Calculated properties

With Meep, on r2SCAN with the gap of HSE06, we obtain for pyrochlore Hg2Nb2O7 a polarization extinction ratio (PER) of the wire grid at 248 nm of 37.7 dB and an optical transmission through the wire-grid polarizer (WGP) at 248 nm of 27 %. Calculations on LaBiO2Te (Cmcm) with Meep, on r2SCAN with the gap of HSE06 yield a polarization extinction ratio (PER) of the wire grid at 248 nm of 32.9 dB and an optical transmission through the wire-grid polarizer (WGP) at 248 nm of 44 %. With Meep, on r2SCAN+rVV10, we obtain for silver copper tin telluride (AgCuSnTe3) (P2_1/m) a polarization extinction ratio (PER) of the wire grid at 248 nm of 20.1 dB and an optical transmission through the wire-grid polarizer (WGP) at 248 nm of 43 %. Calculations on SrBi4Ta2O11Te (Pmc2_1) (gap: HSE06, wavelength: 248, period: 100, width: 30, height: 150) with Meep, on r2SCAN with the gap of HSE06 yield a polarization extinction ratio (PER) of the wire grid at 248 nm of 62.6 dB and an optical transmission through the wire-grid polarizer (WGP) at 248 nm of 41 %. With an index that was given by hand, we obtain for chalcopyrite LiInTe2 (I-42d) (gap: HSE06, wavelength: 248, period: 100, width: 30, height: 150) (remark: with an index that was given by hand) a polarization extinction ratio (PER) of the wire grid at 248 nm of 54.8 dB, an optical transmission through the wire-grid polarizer (WGP) at 248 nm of 40 %, a 248 nm refractive index (RI) of the film of 2.82 and a film k at 248 nm of 1.65. With Meep, on r2SCAN, we obtain for intermetallic Co17Al15 (P4/mmm) a polarization extinction ratio (PER) of the wire grid at 248 nm of 49.0 dB and an optical transmission through the wire-grid polarizer (WGP) at 248 nm of 39 %. With Meep, on r2SCAN with the gap of HSE06, we obtain for Ba2BiAlTe2Se3 (Pnma) a polarization extinction ratio (PER) of the wire grid at 248 nm of 47.5 dB and an optical transmission through the wire-grid polarizer (WGP) at 248 nm of 42 %. With Meep, on r2SCAN with the gap of HSE06, we obtain for indium gallium molybdenum oxide (InGaMoO6) (P321) a polarization extinction ratio (PER) of the wire grid at 248 nm of 28.9 dB and an optical transmission through the wire-grid polarizer (WGP) at 248 nm of 44 %. With Meep, on r2SCAN+U with the gap of HSE06, we obtain for Ti3RuO8 (P2/m) a polarization extinction ratio (PER) of the wire grid at 248 nm of 29.8 dB and an optical transmission through the wire-grid polarizer (WGP) at 248 nm of 44 %. Calculations on 3R-AgRhO2 (gap: HSE06, wavelength: 248, period: 100, width: 30, height: 150) with Meep, on PBEsol with the gap of HSE06 yield a polarization extinction ratio (PER) of the wire grid at 248 nm of 49.1 dB and an optical transmission through the wire-grid polarizer (WGP) at 248 nm of 39 %. Calculations on Na16In4GeTe12 (I23) with Meep, on r2SCAN with the gap of HSE06 yield a polarization extinction ratio (PER) of the wire grid at 248 nm of 41.6 dB and an optical transmission through the wire-grid polarizer (WGP) at 248 nm of 43 %. With Meep, on r2SCAN, we obtain for palladium selenide (Pd7Se2) (P2_1/c) a polarization extinction ratio (PER) of the wire grid at 248 nm of 22.0 dB and an optical transmission through the wire-grid polarizer (WGP) at 248 nm of 44 %. Calculations on SrAg2SiSe4 (I-42m) (gap: HSE06, wavelength: 248, period: 100, width: 30, height: 150) with Meep, on r2SCAN with the gap of HSE06 yield a polarization extinction ratio (PER) of the wire grid at 248 nm of 43.3 dB and an optical transmission through the wire-grid polarizer (WGP) at 248 nm of 42 %. With Meep, on r2SCAN+U with the gap of G0W0 from r2SCAN, we obtain for columbite-type cadmium metavanadate (gap: G0W0, wavelength: 248, period: 100, width: 30, height: 150) a polarization extinction ratio (PER) of the wire grid at 248 nm of 48.0 dB and an optical transmission through the wire-grid polarizer (WGP) at 248 nm of 40 %. Calculations on cadmium zirconium nitride (CdZr4N6) (C2/m) (gap: HSE06, wavelength: 248, period: 100, width: 30, height: 150) with Meep, on PBEsol with the gap of HSE06 yield a polarization extinction ratio (PER) of the wire grid at 248 nm of 44.9 dB and an optical transmission through the wire-grid polarizer (WGP) at 248 nm of 38 %. Calculations on delafossite CuRhO2 (gap: HSE06, wavelength: 248, period: 100, width: 30, height: 150) with Meep, on PBEsol with the gap of HSE06 yield a polarization extinction ratio (PER) of the wire grid at 248 nm of 46.4 dB and an optical transmission through the wire-grid polarizer (WGP) at 248 nm of 38 %. Calculations on In2Ti5O12 (C2/m) with Meep, on r2SCAN with the gap of HSE06 yield a polarization extinction ratio (PER) of the wire grid at 248 nm of 30.8 dB and an optical transmission through the wire-grid polarizer (WGP) at 248 nm of 41 %. With Meep, on r2SCAN with the gap of HSE06, we obtain for Ag4Cd4Ga3AlTe6Se6 (P1) (remark: a lower bound) a polarization extinction ratio (PER) of the wire grid at 248 nm of 66.1 dB. Calculations on bismuth oxysulphide (Pnnm) (gap: HSE06, wavelength: 248, period: 100, width: 30, height: 150) with an index that was given by hand (remark: with an index that was given by hand) yield a polarization extinction ratio (PER) of the wire grid at 248 nm of 35.3 dB, an optical transmission through the wire-grid polarizer (WGP) at 248 nm of 44 %, a 248 nm refractive index (RI) of the film of 2.40 and a film k at 248 nm of 1.67. With Meep, on r2SCAN, we obtain for TaSe2 (R-3m) (gap: HSE06, wavelength: 248, period: 100, width: 30, height: 150) a polarization extinction ratio (PER) of the wire grid at 248 nm of 42.9 dB and an optical transmission through the wire-grid polarizer (WGP) at 248 nm of 36 %. With Meep, on r2SCAN with the gap of HSE06, we obtain for strontium titanium nitride (SrTiN2) (P4/nmm) a polarization extinction ratio (PER) of the wire grid at 248 nm of 30.8 dB and an optical transmission through the wire-grid polarizer (WGP) at 248 nm of 46 %. Calculations on intermetallic ThPt2CdBi2 (I-42d) with Meep, on r2SCAN+rVV10 yield a polarization extinction ratio (PER) of the wire grid at 248 nm of 32.2 dB and an optical transmission through the wire-grid polarizer (WGP) at 248 nm of 46 %. Calculations on Y2Bi12O14(TeO3)4TeSe2 (Fmm2) with Meep, on r2SCAN+rVV10 with the gap of HSE06 yield a polarization extinction ratio (PER) of the wire grid at 248 nm of 53.6 dB and an optical transmission through the wire-grid polarizer (WGP) at 248 nm of 40 %. Calculations on Li5AgIn4Al2Te12 (I-4) with Meep, on r2SCAN with the gap of HSE06 yield a polarization extinction ratio (PER) of the wire grid at 248 nm of 57.9 dB and an optical transmission through the wire-grid polarizer (WGP) at 248 nm of 41 %.